the gas-phase reaction Cr(CO)5(NCMe) → Cr(CO)5 + MeCN, NCMe: acetonitrile by a collision-limit estimate on CCSD(T)//PBE0-D3(BJ) (remark: not checked against measurements; the program warned about an electronic state) → log10 of an upper bound on the high-pressure rate constant in s⁻¹ at 200 °C 3.6, log10 of an upper bound on the high-pressure rate constant in s⁻¹ at 300 °C 6.2, log10 of an upper bound on the high-pressure rate constant in s⁻¹ at 400 °C 8.0
NH₃OH⁺ in aqueous solution, singlet, protonated at O on N and amine N; ligand, in any protonation state: hydroxylamine by ωB97M-V/SMD//B3LYP-D4 with no outer waters → energy of the highest occupied molecular orbital -12.631 eV, energy of the lowest unoccupied molecular orbital (which may be diffuse) 1.065 eV, implicit-solvent free energy of solvation -352.3 kJ/mol, dipole moment μ about the centre of mass 4.61 D